First-principles data

compound  case  functional  remark  log10(k_des/s⁻¹) for molecular desorption at 250 °C
amorphous SiO2 film surface with an areal OH density of 4.1/nm²  MoCl5 adsorbed on a full inhibitor layer of pinacolborane (bound by HBpin + H* → BC6H12O2* + H2; 2.8 per nm²), 1.45 nm² cell  transition-state theory on rev-vdW-DF2//r²SCAN+rVV10  not checked against measurements; one patch of a glass that a learned potential made; the reference layer relaxed to a lower form; the slab has a lower form; with estimated vibrations  12.3